## non-crystalline In–Ga–Zn oxide with [In]:[Ga]:[Zn] = 5:1:3, O atom (bonded to 3 In and 1 Zn; to 3 In without the defect; 3.58 Å from the defect) at an O vacancy holding two H (charge 0; as two H on metals; the missing O was bonded to 3 In and 1 Zn; nearest metals In at 2.0 Å, In at 2.5 Å, Zn at 2.5 Å, In at 2.7 Å and In at 2.8 Å)
HSE06 on r2SCAN geometries results
remark: such values missed their lab check; a learned potential made the glass; includes a lasting rearrangement of the glass; the sign means little, as η is near 1
¹⁷O C_Q: 4.01 MHz

## InGaZnO4 in the amorphous state, O atom (bonded to 1 In and 2 Zn; 2.81 Å from the defect) at an O vacancy holding one H (charge +1; as H on metal; the missing O was bonded to 3 In and 1 Ga; nearest metals In at 2.2 Å, Ga at 2.3 Å, In at 2.3 Å, In at 2.7 Å and Ga at 3.6 Å)
LAK on r2SCAN geometries results
remark: such values missed their lab check; a learned potential made the glass
¹⁷O C_Q: -3.41 MHz

## amorphous In-Zn oxide (In:Zn = 1:2), O atom (bonded to 1 In and 3 Zn; 3.47 Å from the defect) at an O vacancy holding one H (charge -1; as H on metal; the missing O was bonded to 4 In; nearest metals In at 1.9 Å, In at 2.2 Å, In at 2.3 Å, In at 2.7 Å and Zn at 2.9 Å)
LAK on r2SCAN geometries results
remark: such values missed their lab check; a learned potential made the glass; it may ionize in a larger cell; metals trap two of the electrons, and in HSE06 such forms are almost never as stable as charge +1
¹⁷O C_Q: 2.89 MHz

## amorphous In-Ga-Zn oxide (In:Ga:Zn = 1:1:2), O atom (bonded to 1 In, 1 Ga and 2 Zn; 3.04 Å from the defect) at an O vacancy (charge 0; the missing O was bonded to 1 Ga and 2 Zn; nearest metals Ga at 1.5 Å, Zn at 1.6 Å, Zn at 1.7 Å, Zn at 3.2 Å and Ga at 3.3 Å)
LAK on r2SCAN geometries results
remark: such values missed their lab check; a learned potential made the glass
¹⁷O C_Q: 2.91 MHz

## non-crystalline In–Ga–Zn oxide with [In]:[Ga]:[Zn] = 3:1:1, O atom (neighbours Ga at 1.84 Å (which has 5 O), Zn at 1.97 Å (5 O), In at 2.17 Å (6 O), In at 2.20 Å (4 O); 3.68 Å from the defect) at an O vacancy holding one H (charge -1; as H on metal; the missing O was bonded to 3 In; nearest metals In at 1.8 Å, In at 1.9 Å, In at 2.1 Å, Ga at 3.5 Å and In at 3.7 Å)
LAK on r2SCAN geometries results
remark: such values missed their lab check; a learned potential made the glass; it may ionize in a larger cell; metals trap two of the electrons, and in HSE06 such forms are almost never as stable as charge +1
¹⁷O C_Q: -1.84 MHz
ηQ: 0.71

## non-crystalline In–Ga–Zn oxide with [In]:[Ga]:[Zn] = 4:2:3, O atom (neighbours Zn at 1.91 Å (which has 4 O), Zn at 1.94 Å (4 O), In at 2.01 Å (5 O); 3.25 Å from the defect) at an O vacancy (charge +2; the missing O was bonded to 1 In, 1 Ga and 1 Zn; nearest metals Zn at 2.2 Å, In at 2.2 Å, Ga at 2.3 Å, Zn at 3.3 Å and In at 3.4 Å)
LAK on r2SCAN geometries results
remark: such values missed their lab check; a learned potential made the glass
¹⁷O C_Q: -3.72 MHz
ηQ: 0.78

## Ga2O3 in the amorphous state, O atom (bonded to 3 Ga; 3.66 Å from the defect) at an O vacancy holding one H (charge +1; as H on metal; the missing O was bonded to 3 Ga; nearest metals Ga at 1.8 Å, Ga at 1.9 Å, Ga at 2.4 Å, Ga at 3.3 Å and Ga at 3.6 Å)
HSE06 on r2SCAN geometries results
remark: such values missed their lab check; a learned potential made the glass
¹⁷O C_Q: 4.05 MHz

## amorphous In-Ga oxide (In:Ga = 1:1), O atom (bonded to 2 In and 1 Ga; 3.82 Å from the defect) at interstitial H (charge -1; as a hydroxyl; nearest metals Ga at 2.5 Å, Ga at 2.5 Å, Ga at 2.5 Å, In at 2.5 Å and Ga at 3.1 Å)
HSE06 on r2SCAN geometries results
remark: such values missed their lab check; a learned potential made the glass; metals trap two of the electrons, and in HSE06 such forms are almost never as stable as charge +1; includes a lasting rearrangement of the glass
¹⁷O C_Q: 6.18 MHz